DFT results

At the r2SCAN+rVV10 level, the SnSSe/ZrS2 heterobilayer (SnSSe on top, S-Sn-Se from the bottom) with the top layer slid 5/6 of the long cell diagonal from AbC CbA stacking (ABC notation read from the bottom, anion planes capitalized, common strained lattice, AbC AcB reached at 1/3) (remark: not checked against measurements) shows an energy difference relative to the AbC AcB stacking configuration of 48.53 meV per unit cell, a spacing of the atomic planes bounding the van der Waals gap of 3.395 Å and an electrostatic potential step Δφ across the slab (vacuum above minus below) of 350.8 mV.

At the optB86b-vdW level, a bilayer of BiTeBr (Te-Bi-Br from the bottom) in AbC BaC stacking (sites labeled bottom to top, uppercase for anions and lowercase for cations) (remark: not checked against measurements; sensitive to the choice of valence shells) shows an energy difference relative to the AbC AcB stacking configuration of -4.01 meV per unit cell and a spacing of the atomic planes bounding the van der Waals gap of 3.061 Å.

According to DFT-LDA, an antiparallel bilayer of CdI2-type PbCl2 midway between AbC AcB and AbC BaC stacking (sites labeled bottom to top, uppercase for anions and lowercase for cations) (remark: not checked against measurements) has an energy difference relative to the AbC AcB stacking configuration of 28.94 meV per unit cell and a spacing of the atomic planes bounding the van der Waals gap of 2.750 Å.

At the r2SCAN+rVV10 level, an antiparallel bilayer in AbC CbA stacking made of MgCl2 lying on HfS2 (stacking order: bottom → top, anions: uppercase, in-plane lattices: strained to match) (remark: not checked against measurements) shows an energy difference relative to the AbC AcB stacking configuration of 55.40 meV per unit cell, a spacing of the atomic planes bounding the van der Waals gap of 3.666 Å and an electrostatic potential step Δφ across the slab (vacuum above minus below) of 79.2 mV.

At the rev-vdW-DF2 level, a bilayer of HfSSe (Se-Hf-S from the bottom) on HfSe2 in AbC CbA stacking (sites lettered from the bottom, anions in capitals, strained to a common lattice) (remark: not checked against measurements; sensitive to the choice of valence shells) shows an energy difference relative to the AbC AcB stacking configuration of 69.43 meV per unit cell and a spacing of the atomic planes bounding the van der Waals gap of 3.632 Å.

According to DFT-LDA, a bilayer of PtSSe (Se-Pt-S from the bottom) on ZrS2 midway between AbC AcB and AbC BaC stacking (sites lettered from the bottom, anions in capitals, strained to a common lattice) (remark: not checked against measurements) has an energy difference relative to the AbC AcB stacking configuration of 26.09 meV per unit cell, a spacing of the atomic planes bounding the van der Waals gap of 2.979 Å and an electrostatic potential step Δφ across the slab (vacuum above minus below) of -608.0 mV.

At the r2SCAN+rVV10 level, an antiparallel bilayer of CdI2-type ZnCl2 on PtS2 with its upper layer shifted 1/6 of the cell's long diagonal from AbC CbA stacking (ABC notation read from the bottom, anion planes capitalized, common strained lattice, AbC AcB reached at 1/3) (remark: not checked against measurements) shows an energy difference relative to the AbC AcB stacking configuration of 36.49 meV per unit cell, a spacing of the atomic planes bounding the van der Waals gap of 3.458 Å and an electrostatic potential step Δφ across the slab (vacuum above minus below) of 97.8 mV.

At the rev-vdW-DF2 level, a bilayer of SnSSe (Se-Sn-S from the bottom) on HfSe2 midway between AbC AcB and AbC BaC stacking (sites lettered from the bottom, anions in capitals, strained to a common lattice) (remark: not checked against measurements; sensitive to the choice of valence shells) shows an energy difference relative to the AbC AcB stacking configuration of 21.63 meV per unit cell and a spacing of the atomic planes bounding the van der Waals gap of 3.183 Å.

According to r2SCAN+rVV10, the ZrSSe/ZrSe2 heterobilayer (ZrSSe on top, Se-Zr-S from the bottom) with the top layer slid 5/6 of the long cell diagonal from AbC CbA stacking (ABC notation read from the bottom, anion planes capitalized, common strained lattice, AbC AcB reached at 1/3) (remark: not checked against measurements) has an energy difference relative to the AbC AcB stacking configuration of 42.77 meV per unit cell, a spacing of the atomic planes bounding the van der Waals gap of 3.460 Å and an electrostatic potential step Δφ across the slab (vacuum above minus below) of 73.4 mV.

According to optB86b-vdW, the bilayer with ZrS2 below and HfSSe above, AbC BaC stacking, HfSSe layered Se-Hf-S from the bottom (stacking order: bottom → top, anions: uppercase, in-plane lattices: strained to match) (remark: not checked against measurements; sensitive to the choice of valence shells) has an energy difference relative to the AbC AcB stacking configuration of 5.41 meV per unit cell and a spacing of the atomic planes bounding the van der Waals gap of 3.070 Å.

At the DFT-LDA level, a bilayer of ZrSSe (S-Zr-Se from the bottom) on PtSe2 in AbC CbA stacking (sites lettered from the bottom, anions in capitals, strained to a common lattice) (remark: not checked against measurements) shows an energy difference relative to the AbC AcB stacking configuration of 43.13 meV per unit cell, a spacing of the atomic planes bounding the van der Waals gap of 3.409 Å and an electrostatic potential step Δφ across the slab (vacuum above minus below) of -374.3 mV.

According to HSE06-D3(BJ) on r2SCAN+rVV10 geometries, an antiparallel bilayer of CdI2-type ZnI2 in AbC CbA stacking (sites labeled bottom to top, uppercase for anions and lowercase for cations) (remark: not checked against measurements; sensitive to the layer spacing, which this method didn't relax) has an energy difference relative to the AbC AcB stacking configuration of 99.58 meV per unit cell.

At the optB86b-vdW level, the PtSSe/HfS2 heterobilayer (PtSSe on top, ordered Se-Pt-S from the bottom) at the midpoint between the AbC AcB and AbC BaC stackings (stacking order: bottom → top, anions: uppercase, in-plane lattices: strained to match) (remark: not checked against measurements; sensitive to the choice of valence shells) shows an energy difference relative to the AbC AcB stacking configuration of 21.29 meV per unit cell and a spacing of the atomic planes bounding the van der Waals gap of 3.165 Å.

At the optB86b-vdW level, an antiparallel bilayer of CdI2-type ZnBr2 in AbC CbA stacking (sites labeled bottom to top, uppercase for anions and lowercase for cations) (remark: not checked against measurements; sensitive to the choice of valence shells) shows an energy difference relative to the AbC AcB stacking configuration of 57.01 meV per unit cell and a spacing of the atomic planes bounding the van der Waals gap of 3.800 Å.